{"formula": "alpha-quartz silica", "sg": "#154", "case": "O self-interstitial next to the O self-interstitial (Oᵢ–Oᵢ), spin-1/2 center with charge +1 and roughly C2 symmetry", "xc": "r²SCAN on HSE06 geometries", "total spin-up minus spin-down population of the O atoms [electrons]": 0.99, "total spin-up minus spin-down population of the Si atoms [electrons]": 0.01}